r2SCAN+U shifted to the HSE06 gap run on Cr2FeO8Sr (#12) finished: calculated onset above band gap = 0.08 eV, onset of direct absorption at 10 per μm = 1.71 eV, efficiency of an ideal solar cell 0.5 μm thick by direct absorption = 22.1 %
r2SCAN+U shifted to the HSE06 gap run on O9P2SrV2 (#62) finished: calculated onset above band gap = 0.84 eV, onset of direct absorption at 10 per μm = 4.63 eV, direct absorption at 589 nm = 0.00 per μm, efficiency of an ideal solar cell 0.5 μm thick by direct absorption = 6.8 %
r2SCAN+rVV10 shifted to the HSE06 gap run on Bi2Rb3S6Sc (#12) finished: calculated onset above band gap = 0.55 eV, onset of direct absorption at 10 per μm = 3.16 eV, direct absorption at 589 nm = 0.00 per μm, efficiency of an ideal solar cell 0.5 μm thick by direct absorption = 3.1 %
r2SCAN+U shifted to the HSE06 gap run on Co2Mn3NiO24P6 (#1) finished: calculated onset above band gap = 0.51 eV, onset of direct absorption at 10 per μm = 2.68 eV, direct absorption at 589 nm = 0.81 per μm, efficiency of an ideal solar cell 0.5 μm thick by direct absorption = 19.8 %
r2SCAN+rVV10 shifted to the HSE06 gap run on Br2Cl2PtTl2 (#25) finished: calculated onset above band gap = 2.15 eV, onset of direct absorption at 10 per μm = 4.76 eV, direct absorption at 589 nm = 0.00 per μm, efficiency of an ideal solar cell 0.5 μm thick by direct absorption = 0.9 %
r2SCAN shifted to the HSE06 gap run on Sm2EuBeO5 (P21/c) (remark: 4f levels left out) finished: calculated onset above band gap = 0.13 eV, onset of direct absorption at 10 per μm = 3.22 eV, direct absorption at 589 nm = 0.00 per μm, efficiency of an ideal solar cell 0.5 μm thick by direct absorption = 9.7 %
r2SCAN+U shifted to the HSE06 gap run on F6SnSrV (#163) finished: calculated onset above band gap = 0.21 eV, onset of direct absorption at 10 per μm = 5.22 eV, direct absorption at 589 nm = 0.00 per μm, efficiency of an ideal solar cell 0.5 μm thick by direct absorption = 10.3 %
r2SCAN shifted to the HSE06 gap run on Cl2Hg7O3 (#57) finished: calculated onset above band gap = 0.33 eV, onset of direct absorption at 10 per μm = 2.85 eV, direct absorption at 589 nm = 0.96 per μm, efficiency of an ideal solar cell 0.5 μm thick by direct absorption = 17.4 %
r2SCAN shifted to the HSE06 gap run on Cd3Na2O4 (#12) finished: calculated onset above band gap = 0.98 eV, onset of direct absorption at 10 per μm = 2.77 eV, direct absorption at 589 nm = 0.64 per μm, efficiency of an ideal solar cell 0.5 μm thick by direct absorption = 13.0 %
r2SCAN+rVV10 shifted to the HSE06 gap run on BaNd2S4 (#62) (remark: 4f levels left out) finished: calculated onset above band gap = 0.64 eV, onset of direct absorption at 10 per μm = 3.67 eV, direct absorption at 589 nm = 0.00 per μm, efficiency of an ideal solar cell 0.5 μm thick by direct absorption = 3.9 %
r2SCAN+rVV10 shifted to the HSE06 gap run on BrGeLaZn (#166) finished: calculated onset above band gap = 0.50 eV, onset of direct absorption at 10 per μm = 1.85 eV, direct absorption at 589 nm = 39 per μm, efficiency of an ideal solar cell 0.5 μm thick by direct absorption = 17.1 %
r2SCAN shifted to the HSE06 gap run on BaCuLa2O5 (#140) finished: calculated onset above band gap = 0.68 eV, onset of direct absorption at 10 per μm = 3.33 eV, direct absorption at 589 nm = 0.00 per μm, efficiency of an ideal solar cell 0.5 μm thick by direct absorption = 3.1 %